{"compound": "reaction Rh(EtCp)(cod)* → Rh(cyclo[CCH2CH2CHCHCH2CH2CH])(EtCp)* + H* on Rh(100)", "system": "cod: 1,5-cyclooctadiene", "method": "RPBE//rev-vdW-DF2", "remark": "this method puts whole depositions too far uphill; an adsorbed state has a lower form, perhaps behind a barrier; an adsorbate's ring lies on the surface, and has nearly left its metal", "surface reaction energy ΔE, each adsorbate in its own cell [eV]": -0.84}
{"compound": "pristine α-quartz SiO2(0001) reconstructed to close the surface with siloxane bridges", "system": "reaction SiH(NMe2)3 → SiH(NMe2)2* + NMe2* (dissociative adsorption), periodic cell with a 1.44 nm² cross section", "method": "RPBE//r2SCAN+rVV10", "remark": "not checked against measurements; another bond may react more easily; may be largely strain", "reaction energy relative to the separated reactants [eV]": 4.55}
{"compound": "SiH2I2(ads) → SiH2I(ads) + I(ads) on tetragonal MoSi2(112) (Si termination, I precoverage 5.6 nm⁻²)", "system": "simulation cell of 1.24 nm² in the surface plane", "method": "RPBE//rev-vdW-DF2", "remark": "not checked against measurements; the surface itself rearranges; the layer rearranges into a higher form than its reference, and a lower one may exist; an adsorbed state may be short-lived; the search may have missed a lower arrangement of the layer", "surface reaction energy ΔE, each adsorbate in its own cell [eV]": 1.95}
{"compound": "(001)-(2×1) surface of Ge, clean away from the reaction site", "system": "reaction SbH2* → SbH* + H* (decomposition of an adsorbed fragment; the group's H moves to a surface Ge atom that is two bonds from its site, and its Sb atom bonds to a surface Ge atom that is two bonds from its site) at the two atoms of one dimer (Ge-SbH2 and Ge-H), 2.56 nm² slab cell", "method": "RPBE//r2SCAN+rVV10", "remark": "not checked against measurements", "reaction energy (ΔE_rxn) [eV]": -0.12, "energy of reaction to the product, lowest-energy site found [eV]": -0.50}
{"compound": "Cl-terminated (-111) surface of monoclinic HfO2 with 9.2 Cl atoms per nm²", "system": "ligand transfer Cl* + Hdmae → dmae* + HCl (dmae = 2-dimethylaminoethoxide), which hands dmae to a top Hf atom (originally bonded to 4 O and 3 Cl), lateral cell area of 1.31 nm²", "method": "HSE06-D3(BJ)//r2SCAN+rVV10", "remark": "not checked against measurements; a far lower form of the product probably exists; includes the strain of a crowded layer", "E_rxn, isolated reactants to isolated products [eV]": -0.60, "final-state energy before desorption, relative to the separated reactants [eV]": -0.94, "E_des of the gaseous product [eV]": 0.34}
{"compound": "bond-breaking step CH3OH* → CH3O* + H* on chlorine-precovered iridium (111), 7.8 Cl nm⁻²", "system": "simulation cell of 1.03 nm² in the surface plane", "method": "optB88-vdW//rev-vdW-DF2", "remark": "not checked against measurements; the layer rearranges into a higher form than its reference, and a lower one may exist; the search may have missed a lower arrangement of the layer", "surface reaction energy ΔE, each adsorbate in its own cell [eV]": 0.95}
{"compound": "(110) surface of GaAs capped with one OH on each top-layer Ga and one H on each top-layer As", "system": "etch step *Ga + *AsH + HCl(g) + H2O(g) → *Ga-Cl + *AsH-H + H2O(g) (HCl splitting its H-Cl bond over Ga and AsH, with H2O as the proton's relay), lateral cell area of 1.35 nm²", "method": "ωB97M-V//r2SCAN+rVV10", "remark": "not checked against measurements; other bonds change too; the surface is metastable, as it has a lower form", "reaction energy ΔE = E(separated products) − E(separated reactants), best site found [eV]": -0.17}
{"compound": "reaction AlH(iPr-amd)* → Al(iPr-amd)* + H* on Al/Cu-terminated θ-CuAl2(101)", "system": "iPr-amd: N,N'-diisopropylacetamidinate", "method": "rev-vdW-DF2", "remark": "this method puts whole depositions too far uphill", "surface reaction energy ΔE, each adsorbate in its own cell [eV]": -0.02}
{"compound": "Al(C2H5)2(Cp)* ⟶ Al(C2H5)2* + (Cp)* on Al/Ru-terminated RuAl (110)", "method": "rev-vdW-DF2", "remark": "this method puts whole depositions too far uphill; an adsorbate's ring lies on the surface, and has nearly left its metal", "surface reaction energy ΔE, each adsorbate in its own cell [eV]": -0.25}
{"compound": "cyclo[CH(CH2CH3)CH2CH2CH2CH2](ads) → cyclo[C(CH2CH3)CH2CH2CH2CH2](ads) + H(ads) over Al-terminated Ni2Al3 (10-11)", "method": "r2SCAN+rVV10//rev-vdW-DF2", "remark": "not checked against measurements", "surface reaction energy ΔE, each adsorbate in its own cell [eV]": -0.27}
{"compound": "decomposition of SiH3F* into SiH2F* and H* over Ni/Si-terminated NiSi(010) (lattice constants ordered b < a < c)", "method": "optB88-vdW//rev-vdW-DF2", "remark": "not checked against measurements; a bond is so stretched that an adsorbate may be little more than its pieces", "surface reaction energy ΔE, each adsorbate in its own cell [eV]": -0.53}
{"compound": "reaction Al(hfac)I* → AlI* + hfac* on Al/Cu-terminated η2-CuAl(001) (axes b < c < a)", "system": "hfac: hexafluoroacetylacetonate", "method": "rev-vdW-DF2", "remark": "this method puts whole depositions too far uphill", "surface reaction energy ΔE, each adsorbate in its own cell [eV]": 0.86}